First-principles data

Task: estimate the r2SCAN result for Ca4Rh2NiPdZn2 (Cm).
Answer: formation energy from the elements -0.49 eV per atom

Q: What does PBEsol give for Lu2BiSbO6 (R3) (-0.5% (0001) biaxial strain)?
A: The lattice strain Δd/d_0 of the (0001) planes is 0.105 %.

Task: estimate the PET-MAD-S 1.6 (machine-learned potential) result for Cu2HgPbSSe3 (Cm).
Answer: volume per atom 24.7 Å^3/atom

Task: estimate the SCAN+rVV10 result for Rb2LuScS4 (P-3m1).
Answer: formation energy from the elements -2.10 eV per atom

Q: What does r2SCAN give for ScSn2TaO6 (Amm2)?
A: The calculated minimum direct band gap is 2.892 eV.

In experiments on B (β-B, R-3m), the band gap is 1.5 eV.
Task: estimate the HSE06 result for α-B (R-3m).
Answer: calculated E_gap 2.04 eV

Task: estimate the PBEsol result for Pb4MgS5 (R-3m) (P = 2 GPa).
Answer: lowest optical phonon frequency at Γ (imaginary shown as negative) 37.77 cm-1

Task: estimate the HSE06 result for TiSn (P6_3/mmc).
Answer: volume per atom 22.0 Å^3/atom

Task: estimate the HSE06 result for MgCd2Se3 (Cc).
Answer: mean Cd–neighbor distance (4 nearest neighbors) 2.659 angstrom and mean Mg–neighbor distance (4 nearest neighbors) 2.580 angstrom

Q: What does HSE06 give for Rb2NaInBr4 (P2/m)?
A: The mean Rb-site bond distance (CN = 6) is 3.451 angstrom.

Q: What does HSE06 give for InAlPAs (Pmm2) (+1.5% uniaxial strain along [001])?
A: The unit cell dimension a is 4.061 angstrom, the b-axis length is 4.073 angstrom, the c-axis lattice parameter is 11.76 angstrom, the density is 4.229 g cm⁻³, the average nearest-neighbor distance is 2.486 angstrom and the shortest bond length from As to its first coordination sphere is 2.467 angstrom.

Q: What does PET-OMAD-S (machine-learned potential) give for MgCdZnTe3 (R3m)?
A: The formation energy from the elements is -0.52 eV per atom.

Q: What does PBEsol0 give for In2GaAlSb3As (P1) (+1% (001) biaxial strain)?
A: The calculated minimum direct band gap is 1.452 eV, the energy relative to the unstrained structure is 1.547 meV per atom and the mean in-plane stress σ_∥ (positive = tensile) is 0.841 GPa.

Q: What does r2SCAN give for Cs2SrCaI2Br4 (I4/mmm) (remark: doubtful)?
A: The hole eff. mass (directional harmonic avg.) is 1.343 m₀.

Task: estimate the r²SCAN+rVV10 result for ordered Mg0.2Cd0.8Te (R3m) (uniaxial [1-100] strain of +0.75%).
Answer: volume per atom 34.4 Å^3/atom

Task: estimate the LDA result for In2SeS (R3m).
Answer: volume per atom 23.2 Å^3/atom